Calculated properties

Task: estimate the r2SCAN+rVV10 result for an isolated slab with 8 metal-atom layers built from bulk P21/c HfO2 in the (111) orientation (with 4 H2O taken up on each face per 49 Å² cell) (remark: not checked against measurements).
Answer: tensile (+) or compressive (−) surface stress along the cell's 7.26 Å axis 1.29 N/m, transverse surface stress (90° to the 7.26 Å cell axis, tensile > 0) -0.54 N/m and magnitude of the surface shear stress along the 7.26 Å cell edge 0.32 N/m